compound; case; functional; remark; result
cleavage of the Ga–As bond by HF in water for the Ga(OH)2(H2O)-AsH2 cluster model of GaAs; 3 additional explicit H₂O, etchant at 1 mol L⁻¹, path starting with binding of the new group at the metal center; ωB97M-V/SMD//B3LYP-D4; "this method missed its lab check; includes the metal's uptake of water; the metal may hold too few waters"; second-intermediate free energy referenced to the free reactants (bond not yet broken, entering group other than water bonded to the metal, 25 °C) -1.5 kJ mol⁻¹
the aqueous cleavage of the Si-O bond of SiF3-OSiH3 (a cluster model of SiO2) by HF; 1 further explicit water, etchant at 1 mol/L, associative path; ωB97M-V/SMD//B3LYP-D4; "this method missed its lab check; a structure keeps a stray imaginary mode"; G(INT2, adduct) − G(separated reactants) at 25 °C 21.2 kJ mol⁻¹